Calculated properties

crystal & system & method & remark & result \\
\hline
gaseous CrO2H(NMe2) & name: (dimethylamido)hydridodioxochromium & B2GP-PLYP-D3(BJ)//ωB97X-D3(BJ) & not checked against measurements; the double hybrid and the other functionals disagree; spin-contaminated & adiabatic electron affinity EA_ad 0.78 eV; E(neutral) − E(anion) at the anion's equilibrium geometry 3.71 eV \\
gaseous 1,2,4,5-C6H2F4 & name: 1,2,4,5-tetrafluorobenzene & CCSD(T)//ωB97X-D3(BJ) & the ion is at best metastable & adiabatic electron affinity EA_ad -0.21 eV \\
gaseous CHF2CF2CHF2 & name: 1,1,2,2,3,3-hexafluoropropane & CCSD(T)//ωB97X-D3(BJ) & not checked against measurements; the ion is at best metastable & adiabatic electron affinity (AEA) with the anion as a loose complex of fragments -0.09 eV; vertical detachment energy of the anion (weakly bound fragments) 5.24 eV \\
gaseous TaF4(NCMe) & name: (acetonitrile)tetrafluorotantalum & ωB97M-V//ωB97X-D3(BJ) & not checked against measurements & adiabatic EA with rearrangement of the anion 2.87 eV \\
gaseous AgBr & name: silver monobromide & B2GP-PLYP-D3(BJ)//ωB97X-D3(BJ) & this method's mean absolute error is over its lab check's limit & adiabatic electron affinity EA_ad 1.54 eV \\
gaseous W(CO)3 & name: tricarbonyltungsten & B2GP-PLYP-D3(BJ)//ωB97X-D3(BJ) & this method's mean absolute error is over its lab check's limit & adiabatic electron affinity EA_ad 1.85 eV \\
gaseous HfCl2(NH3) & name: amminedichlorohafnium & PBE0-D3(BJ)//ωB97X-D3(BJ) & not checked against measurements & adiabatic electron affinity (AEA) with the anion as a loose complex of fragments 0.61 eV; vertical detachment energy of the anion (weakly bound fragments) 1.57 eV \\
gaseous CuO2 & name: copper dioxide & ωB97M-V//ωB97X-D3(BJ) & the double hybrid and the other functionals disagree; a ground state's spin is unsure & adiabatic electron affinity EA_ad 3.33 eV \\
gaseous Co(CO)2(NO)(NH3) & name: amminedicarbonyl(nitrosyl)cobalt & B2GP-PLYP-D3(BJ)//ωB97X-D3(BJ) & not checked against measurements & adiabatic electron affinity (AEA) with the anion as a loose complex of fragments 0.84 eV; vertical detachment energy of the anion (weakly bound fragments) 2.05 eV \\